First-principles data

Task: estimate the DFT (LDA) result for HfTeHI (space group R3m, No. 160).
Answer: calculated band gap 1.32 eV

Q: What does DFT-HSE06 give for Ti2MoCu(1 1 0) (space group Fm-3m, No. 225) (8.7 Å thin film)?
A: The density of states within about 0.2 eV of the Fermi level is 0.692 states/eV per atom.

Task: estimate the DFT-r2SCAN result for the P_Se defect in Cd2ZnSeTe2 (space group Cm, No. 8) (1 out of 6).
Answer: lattice constant a 7.626 Å, lattice constant b 13.29 Å, lattice constant c 7.188 Å, mean distance from the doped site to its 4 nearest neighbours 2.412 Å and change in volume per atom -0.843 %

Q: What does HISS+SOC give for LaYAgZn(1 1 0) (space group P4mm, No. 99) (10.2 Å thin film)?
A: The work function is 3.24 eV.

Q: What does DFT-PBEsol give for KCaClBr2 (space group Cmcm, No. 63)?
A: The mean electron mass is 0.74 electron masses.

Q: What does DFT-PBEsol give for Hg2TeS (space group P1, No. 1)?
A: The mean electron mass is 0.50 electron masses.

Task: estimate the DFT-r2SCAN result for ZrNb3C2N2 (space group P4/mmm, No. 123).
Answer: lattice constant a 3.170 Å and lattice constant c 9.035 Å

Q: What does PET-MAD-S 1.6+D3(BJ) (machine-learned potential) give for HBiSe2O6 (space group Cc, No. 9)?
A: The volume is 14.6 Å³ per atom.

Q: What does DFT-HSE06 give for Ni5Sn7 (space group I4mm, No. 107)?
A: The density of states within about 0.4 eV of the Fermi level is 0.295 states/eV per atom.

Task: estimate the DFT (LDA) result for a neutral S-on-Ni antisite in NiAsS (space group P213) (24-atom cell, from the pure elements) (remark: doubtful: it includes the strain energy of another functional's geometry).
Answer: defect formation energy 1.63 eV

Q: What does PBEsol+DMFT give for D022 VPd3(1 0 0) (space group I4/mmm, No. 139) (3.8 Å thin film) (remark: not the ground state)?
A: The calculated band gap is 0.00 eV.

Task: estimate the DFT-PBEsol result for Mn2FeCo(1 0 0) (space group I-4m2, No. 119) (6.9 Å thin film) (remark: doubtful).
Answer: mean distance to the nearest neighbour 2.365 Å, distance between the film's outermost nuclei 5.278 Å and shortest distance between two atoms 2.295 Å